{"compound": "CaIrSi3", "space_group": "I4mm", "method": "r²SCAN", "magnetic moment per atom [μB/atom]": 0.00}
{"compound": "Fe14SiTi", "space_group": "Cmmm", "method": "r²SCAN", "magnetic moment per atom [μB/atom]": 2.12}
{"compound": "Al3Hf2Mn", "space_group": "R-3m", "method": "r²SCAN", "magnetic moment per atom [μB/atom]": 0.00}
{"compound": "N2OS3", "space_group": "Cc", "method": "r2SCAN+rVV10", "magnetic moment per atom [μB/atom]": 0.00}
{"compound": "P3SSc4", "space_group": "I4/mmm", "method": "r²SCAN", "magnetic moment per atom [μB/atom]": 0.00}
{"compound": "ThCr2Si2-type Co2P2Sm", "method": "r²SCAN", "remark": "4f moments left out; the magnetic order is undecided", "magnetic moment per atom [μB/atom]": 0.34}
{"compound": "FeO6SbZr", "space_group": "P312", "method": "r2SCAN+U", "magnetic moment per atom [μB/atom]": 0.00}
{"compound": "NiPrZn4", "space_group": "P-6m2", "method": "r²SCAN", "remark": "4f moments left out", "magnetic moment per atom [μB/atom]": 0.00}
{"compound": "B2Ru2Si", "space_group": "I4/mmm", "method": "r²SCAN", "magnetic moment per atom [μB/atom]": 0.00}
{"compound": "BCuNi2", "space_group": "Cmcm", "method": "r²SCAN", "magnetic moment per atom [μB/atom]": 0.00}
{"compound": "AuCaGa", "space_group": "Pnma", "method": "GGA-PBEsol", "magnetic moment per atom [μB/atom]": 0.00}
{"compound": "GdMn3O12V4", "space_group": "Im-3", "method": "r²SCAN", "remark": "the magnetic order is undecided", "magnetic moment per atom [μB/atom]": 0.65}